- Bi2SbGaTe6 (Cm): rev-vdW-DF2 average interlayer distance d 10.14 Å
- PdTiMoS₆ (Cm), two-dimensional structure, 3L: PBE+D3(BJ) DOS within ~0.2 eV of EF 0.223 states/eV per atom
- ordered PbS₀.₅Se₀.₅ (P3m1): DFT (PBEsol) directional harmonic mean hole mass ⟨1/mh*⟩⁻¹ 0.242 m_e
- hexagonal tungsten disilicide(0001) surface (P6₄22), d_slab = 4.4 Å: rVV10 computed bandgap 0.0 eV [lab value: WSi2 (hexagonal, P6222): band gap = 0.4 eV (film, from temperature dependence of resistivity, resistivity versus temperature)]